Computed values

Task: estimate the PET-OMat-S (machine-learned potential) result for AlPd₂Ba₂ (space group Fdd2).
Answer: volume 28 Å³/atom

Task: estimate the DFT-r2SCAN result for Ag₂Ca (space group Imma) (-2% biaxial strain parallel to (001)).
Answer: longest distance from Ca to its first shell of neighbours 4.061 Å and strain normal to the (001) plane 2.290 %

Q: What does DFT-HSE06 give for Cs2KRhCl6 (space group Fm-3m) (on the lattice of Cs2AgRhCl6)?
A: The calculated band gap is 3.6 eV.

Task: estimate the WC result for Hg₆STe₅ (space group P3m1).
Answer: calculated band gap 0.0 eV

Q: What does DFT-HSE06 give for La2Ir3InSi4 (space group P-4m2) (at 1.5 GPa) (remark: doubtful)?
A: The density of states within about 0.2 eV of the Fermi level is 0.382 states/eV per atom.

Q: What does SevenNet-0+D3(BJ) (machine-learned potential) give for AlNaSiO₄ (space group I-4) (with the lattice vectors of AgAlSiO₄)?
A: The elastic constant C44 is 37.81 GPa, the Poisson's ratio (Hill average) is 0.245, the longitudinal speed of sound in a polycrystal is 6.316 km/s, the transverse speed of sound in a polycrystal is 3.672 km/s and the elastic Debye temperature is 507.7 K.
As measured, unstrained AlNaSiO4 (nepheline, P63) has a Poisson's ratio of 0.24 (natural mineral, Southeast Tuva).

Task: estimate the DFT-r2SCAN result for Sn₂Pt₃NiLa₄ (space group Cm).
Answer: lattice constant a 8.622 Å, lattice constant b 7.732 Å, lattice constant c 7.711 Å, density 9.668 g/cm³, mean distance to the nearest neighbour 2.825 Å and β of the conventional cell 106.2 °

Task: estimate the DFT-r2SCAN result for MoMnIrGe (space group F-43m) (remark: doubtful).
Answer: elastic Debye temperature 387.7 K

Task: estimate the LAK result for NiV₂HfSi₄ (space group Pm).
Answer: density of states within about 0.2 eV of the Fermi level 0.544 states/eV per atom

Q: What does DFT-HSE06 give for Hg2Sn2S3Te (space group Cm)?
A: The calculated band gap is 0.0 eV.

Q: What does DFT-PBEsol give for MgPb₄SeTe₄ (space group I4/mmm)?
A: The bulk modulus is 44 GPa.

Task: estimate the DFT-HSE06 result for ordered Mg₀.₅Hg₀.₂₅Zn₀.₂₅S (space group R3m) (with the lattice vectors of Cd₂HgZnS₄).
Answer: calculated band gap 1.9 eV

Task: estimate the HISS+SOC result for YFeIrSi2 (space group I-4m2) (-1% biaxial strain in the (001) plane).
Answer: volume 15 Å³/atom

Task: estimate the DFT-PBEsol result for Zr2AuGa3 (space group R-3m) (-1.2% biaxial strain in the (11-20) plane).
Answer: density of states within about 0.2 eV of the Fermi level 0.498 states/eV per atom, energy relative to the unstrained cell 4.459 meV/atom and mean in-plane stress, positive in tension -3.443 GPa

Q: What does DFT-HSE06 give for ZnMnPbF₆ (space group P312)?
A: The formation energy is -2.6 eV/atom.

Q: What does rVV10 give for MoHfSnS₆ (space group P3m1) (at p = 4 GPa)?
A: The volume is 20 Å³/atom.